The La_Al-Mg_Al associate in α-Al2O3 (lowest formation energy configuration for each q) was studied in DD-r2SCAN (remark: the supercell may bias an open shell's anisotropy; not checked against measurements), where its lowest eigenvalue of the elastic dipole tensor in charge state 0 (positive for lattice expansion) equals 27.4 eV, its median of the three elastic dipole tensor eigenvalues for the defect with charge 0 (positive when the crystal tends to expand) equals 38.2 eV and its largest eigenvalue of the defect force-dipole tensor at charge 0 (positive when the defect expands the lattice) equals 45.9 eV.

Within DD-r2SCAN, the S_C-Ti_Si associate in 4H-SiC (lowest formation energy configuration for each q) (remark: not checked against measurements) is found to have a lowest eigenvalue of the elastic dipole tensor in charge state +2, with the Fermi level at the VBM (positive for lattice expansion) of 1.9 eV, an intermediate principal value of the force dipole tensor (elastic dipole, positive for dilation of the crystal) in the +2 charge state, E_F at the valence band top of 28.5 eV and a P_1 in the +2 charge state for E_F = E_v (elastic dipole principal values ordered P_1 ≥ P_2 ≥ P_3, positive for dilatation of the crystal) of 28.5 eV.